Calculated properties

Calculations on an atomically thin sheet of InCr2FeO4Cl4 with r2SCAN+rVV10 (remark: not the ground state; doubtful) yield a conduction band minimum below the vacuum level of 5.79 eV.
With PBE+D3(BJ), we obtain for B3AlN3As (space group P3m1) a N(E) within ~0.4 eV of EF of 0.099 states/eV per atom.
With HSE06@PBE, we obtain for lutetium tantalum oxide (LuTaO4) (space group P-4m2) (at 2.5 GPa) a calculated minimum direct energy gap of 5.150 eV.
With DFT-PBEsol, we obtain for indium aluminum nitride (InAlN2) (space group P3m1) (+2% biaxial strain in the (10-10) plane) a cell volume per atom of 13.2 Å3/atom.